Simulation summary

Crystal  Space group  System  Method  Remark  Result
rhombohedral Pb4HgSe2Te3  R3m  -  DFT-r2SCAN  without LO-TO splitting  highest optical phonon frequency at Γ 135 1/cm
orthorhombic Y4GaN5  Immm  in the Sc4GaN5 lattice  optB88-vdW  -  calculated band-gap energy 0.21 eV